HSE06 hybrid DFT gives tetragonal Hf4Fe (space group I4/m, tetragonal) (remark: doubtful: it includes the strain energy of another functional's geometry) an enthalpy of formation of 0.10 eV per atom.
r2SCAN+D3(BJ)-ATM+SOC gives hexagonal La3AuGa3Ge2 (space group P-62m, hexagonal) (remark: doubtful: it includes the strain energy of another functional's geometry) an enthalpy of formation of -0.76 eV per atom.
r2SCAN meta-GGA gives rhombohedral ordered In0.75Ga0.25P0.25Sb0.75 (space group R3m, rhombohedral) an enthalpy of formation of -0.23 eV per atom.
DFT-LDA gives Ti2Co2NiSi4 (space group P-3m1) (remark: doubtful: it includes the strain energy of another functional's geometry) an enthalpy of formation of -0.65 eV per atom.